Computed values

La3WO6(BO3) (P63)
functional: DFT (r2SCAN)
La-site V$_{zz}$: -12.4 ×10²¹ V/m²
electric field gradient asymmetry η at the lanthanum nucleus: 0.27
magnitude of C$_{Q}$(La): 61.5 MHz
maximum lanthanum nuclear quadrupole resonance (NQR) frequency: 13.1 MHz
W-site V$_{zz}$: -33.3 ×10²¹ V/m²
electric field gradient asymmetry η at the tungsten nucleus: 0.00